Calculated properties

According to LAK + defect scattering theory, Al vacancy in Al3Zr (space group Pm-3m) (remark: not checked against measurements) has a specific residual resistivity (dilute limit) of 5.29 μΩ cm per at.%.
According to r²SCAN + defect scattering theory, Ti on Si's site in TiSi2 (space group Cmcm) (the 4c Si site whose nearest neighbor is Si at 2.51 Å) (remark: not checked against measurements) has a Δρ_0,avg/c in the dilute limit of 72.6 μΩ cm per at.%, a Δρ_0,a/c in the dilute limit of 47.7 μΩ cm per at.%, a b-axis residual resistivity per atomic percent in the dilute limit of 132 μΩ cm per at.% and an out-of-plane (c-axis) residual resistivity per at.%, dilute limit of 38.5 μΩ cm per at.%.
At the RPBE + defect scattering theory level, interstitial W (W_i) in Ni2Al3 (space group P-3m1) (remark: not checked against measurements) shows a Δρ_0,avg/c in the dilute limit of 44.7 μΩ cm per at.%.
At the r²SCAN + defect scattering theory level, substitutional H (H_Ru) in the off-centre configuration in RuAl (ruthenium aluminide) (space group Pm-3m) (remark: not checked against measurements) shows a specific residual resistivity (dilute limit) of 7.08 μΩ cm per at.%.
At the PBEsol + defect scattering theory level, a Ti-on-Al antisite (TiAl) in Al3Ti (titanium trialuminide) (space group I4/mmm) (the 4d Al site, D022 structure) (remark: not checked against measurements) shows a Δρ_0,avg/c in the dilute limit of 29.7 μΩ cm per at.%.
At the PBEsol + defect scattering theory level, a Sc-on-Al antisite (ScAl) in Al3Sc (scandium trialuminide) (space group Pm-3m) (remark: not checked against measurements) shows a specific residual resistivity (dilute limit) of 16.2 μΩ cm per at.%.
According to PBEsol + defect scattering theory, interstitial Cl (Cl_i) in ZrSi2 (zirconium disilicide) (space group Cmcm) (remark: not checked against measurements; a host atom left its site as it relaxed; another form has nearly the same energy) has a Δρ_0,avg/c in the dilute limit of 60.3 μΩ cm per at.%.